DFT results

r2SCAN+D4 run on AsSeCl in #186, nanosheet, 2L (remark: doubtful) finished: E_vac − E_VBM = 7.0 eV
AM05 run on barium magnesium tin arsenide (BaMgSnAs2) in #9, Ca incorporated on the Ba sublattice (CaBa), 1 out of 6 (remark: doubtful: it includes the strain energy of another functional's geometry) finished: ΔE_sub = 0.7 eV
HISS run on ordered GaTe0.5S0.5, nanosheet finished: E_vac − E_VBM = 6.3 eV
DFT (r2SCAN) run on intermetallic FeCu2Al2In2 in #22 finished: cell volume per atom = 16 Å³/atom
PET-OMAD-S (machine-learned potential) run on intermetallic NbIr2Cu in #139 finished: cell volume per atom = 14 Å³/atom
hybrid DFT (HSE06) run on Y4AsP2Se in #10, S incorporated on the Se sublattice (SSe), 1 out of 4 finished: DOS within ~0.4 eV of EF = 0.198 states/eV per atom
rev-vdW-DF2 run on VW4Si10 in Fmmm, (001) surface, 11.3 Å film finished: work function φ = 4.6 eV
DFT (r2SCAN) run on KCNSe in Pbcm, (010) surface, 13.4 Å film finished: electron affinity χ = 1.7 eV
AM05 run on magnesium platinum boride (Mg2Pt6B) in #225, neutral vacant B site (VB), 36-atom supercell, elemental reference states (remark: doubtful: it includes the strain energy of another functional's geometry) finished: formation enthalpy = 2.1 eV
hybrid DFT (HSE06) run on strontium tin fluoride (SrSnF6) in #225 finished: cell volume per atom = 21 Å³/atom
DFT (LDA) run on ordered Ga0.5Al0.5P (001) surface in #11, 19.3 Å thick film finished: E_vac − E_VBM = 5.0 eV
optPBE-vdW run on Ca2CuO3 in Immm finished: DOS within ~0.4 eV of EF = 0.132 states/eV per atom
EAM (force field) run on AgCu2 in P3112 (remark: without LO-TO splitting) finished: ω_max(Γ) = 220 cm^-1
DFT-PBEsol run on palladium indium antimonide (Pd2InSb) in #14, (100) surface, 7.9 Å thick film (remark: doubtful) finished: DOS within ~0.2 eV of EF = 0.445 states/eV per atom
DFT-PBEsol run on Be2Zn5S4Se3 in #160, neutral vacant Zn site (VZn) (site 4 of 5), 56-atom supercell, elemental reference states (remark: doubtful) finished: formation enthalpy = 2.8 eV
B1WC run on In3Al2NP4 in #8, Fe incorporated on the Al sublattice (FeAl) (next to 4 P), 1 out of 6 (remark: doubtful: the moment doesn't fit the electron count, so bands are partly filled on this k-mesh) finished: calculated highest occupied to lowest unoccupied eigenvalue gap = 0.000 eV, net spin magnetisation per cell = 4.498 Bohr magnetons, maximum local spin moment = 3.586 Bohr magnetons